monoclinic hafnia (space group P21/c), arsenic on the oxygen site (AsO), charge +2, spin 1/2, on the O site with 3 Hf at a mean 2.08 Å, about C1 symmetry, nucleus: O with 4 Hf at 2.13 to 2.28 Å, 2.79 Å from the atom with the most spin / PBEsol on HSE06 geometries (remark: this charge is never the stable one) / isotropic ¹⁷O hyperfine coupling a: -16.0 MHz / axial ¹⁷O hyperfine coupling b (A∥ = a + 2b): -6.27 MHz / quadrupole coupling eQVzz/h of ¹⁷O: 0.69 MHz / net spin on the atom (in its Voronoi cell): 0.048 electrons
alpha-quartz silica, zirconium–vacancy defect pair (ZrSi–VO), charge -1, spin 1/2, about C1 symmetry, nucleus: O with 2 Si at 1.59 to 1.68 Å, 3.81 Å from the atom with the most spin / DFT-HSE06 / isotropic ¹⁷O hyperfine coupling a: -16.2 MHz / axial ¹⁷O hyperfine coupling b (A∥ = a + 2b): -1.61 MHz / quadrupole coupling eQVzz/h of ¹⁷O: -5.03 MHz / field-gradient asymmetry η: 0.29 / net spin on the atom (in its Voronoi cell): 0.015 electrons / net s spin on the atom (in its PAW sphere): 0.002 electrons